* orthorhombic Ca3MgF8 in Cmmm, No. 65, -1% equibiaxial strain in (010): DFT (PBE) E(ε) − E(0) 2.023 meV per atom, mean in-plane stress σ∥ (positive = tensile) -1.956 GPa
* orthorhombic ordered W0.6Mo0.4 in Fmmm, No. 69, -2.4% equibiaxial strain in (100): EAM (force field) E(ε) − E(0) 31.29 meV per atom, mean in-plane stress σ∥ (positive = tensile) -13.16 GPa
* monoclinic In3GaAsSb3 in Cm, No. 8, [100] axis strained by +1.5%, remaining dimensions unchanged: PET-OMat-S (machine-learned potential) E(ε) − E(0) 1.739 meV per atom, applied uniaxial stress (σ > 0 for tension) 1.114 GPa
* CrTiCN in Cm, +3.6% uniaxial strain along [010], other dimensions held: PET-OMat-S (machine-learned potential) E(ε) − E(0) 15.41 meV per atom, applied uniaxial stress (σ > 0 for tension) 15.47 GPa
* CaFe2PAs in I4mm, -1% uniaxial strain along [100]: MACE-MPA-0 (machine-learned potential) E(ε) − E(0) 0.845 meV per atom, applied uniaxial stress (σ > 0 for tension) -1.746 GPa
* HgBa2Ca2Cu3O8 in P4/mmm, +0.8% uniaxial strain along [100]: DFT (PBEsol) E(ε) − E(0) 0.380 meV per atom, applied uniaxial stress (σ > 0 for tension) 1.214 GPa
* tetragonal NaLi2CuO2 in I4mm, No. 107, -1.5% equibiaxial strain in (001): SevenNet-l3i5 (machine-learned potential) E(ε) − E(0) 1.622 meV per atom, mean in-plane stress σ∥ (positive = tensile) -1.452 GPa
* hexagonal CuIn2GeO6 in P-6m2, No. 187, -1.5% equibiaxial strain in (11-20): CHGNet 0.3.0 (machine-learned potential) E(ε) − E(0) -1.773 meV per atom, mean in-plane stress σ∥ (positive = tensile) -0.822 GPa
* monoclinic ordered Sc0.5In0.5N in C2/m, No. 12, [001] axis strained by +2.4%, remaining dimensions unchanged: PET-MAD-S 1.6 (machine-learned potential) E(ε) − E(0) 7.301 meV per atom, applied uniaxial stress (σ > 0 for tension) 8.064 GPa
* rutile MnF2 in P42/mnm, +2.4% biaxial strain in the (001) plane: MACE-MPA-0 (machine-learned potential) (remark: not the ground state) E(ε) − E(0) 5.148 meV per atom, mean in-plane stress σ∥ (positive = tensile) 2.451 GPa
* W2Se3Te, sheet, +1% biaxial strain in its plane: DFT (PBE) E(ε) − E(0) 2.408 meV per atom, avg. in-plane σ2D (tension > 0) 1.262 N/m
* AlPO4 in P21, +1.5% biaxial strain in the (010) plane: DFT (PBE) E(ε) − E(0) 1.049 meV per atom, mean in-plane stress σ∥ (positive = tensile) 0.804 GPa
* VPtNi in Pmmm, +1.5% biaxial strain in the (001) plane: MACE-MPA-0 (machine-learned potential) E(ε) − E(0) 8.202 meV per atom, mean in-plane stress σ∥ (positive = tensile) 6.466 GPa
* trigonal ordered Mg0.5Zn0.5O in P3m1, No. 156, (0001) plane strained biaxially by +3%, remaining dimensions unchanged: PET-OMat-S (machine-learned potential) E(ε) − E(0) 18.53 meV per atom, mean in-plane stress σ∥ (positive = tensile) 7.514 GPa
* Mo2SeTe3, sheet, +1% uniaxial strain in its plane, at right angles to a shortest lattice vector, other dimensions held: DFT (PBEsol) E(ε) − E(0) 0.857 meV per atom, uniaxial stress as force per unit width (positive for tension) 0.935 N/m
* cubic BaZrO3 in Pm-3m, No. 221, -0.8% strain applied along the [111] axis: PET-OMAD-S (machine-learned potential) E(ε) − E(0) 0.602 meV per atom, applied uniaxial stress (σ > 0 for tension) -1.651 GPa